Al1 In2 N4 Sc1 (Amm2, No. 38), substitutional titanium on the scandium site, site fraction 1/4 by r2SCAN → substitutional energy 0.82 eV